Q: What does PET-MAD-S 1.6 (machine-learned potential) give for SnAg6Ca3Si5 (Fmm2)?
A: The mean atomic volume is 20.0 Å3/atom.

Task: estimate the PBEsol result for MgBe3Po4 (P-43m).
Answer: mean atomic volume 27.5 Å3/atom

Q: What does r2SCAN+D3(BJ)-ATM give for ScLuLa2O6 (P-6m2)?
A: The mean atomic volume is 15.5 Å3/atom.

Q: What does SevenNet-l3i5 (machine-learned potential) give for Nb4B2SnSe (Amm2)?
A: The mean atomic volume is 16.1 Å3/atom.